First-principles data

| compound | space group | system | theory | RPA adsorption energy of O [eV] | ΔE_ads of OH at the RPA level [eV] | RPA relative adsorption energy Ead(O) − Ead(OH) [eV] |
|---|---|---|---|---|---|---|
| CsCl-type RhIn | Pm-3m | (110) surface, sites: 1 | RPA, on RPBE's structures | 0.97 | 0.06 | 0.90 |
| orthorhombic PdAs₂(101) | No. 58 | sites: 1 | RPA, on RPBE's structures | 1.47 | 0.28 | 1.20 |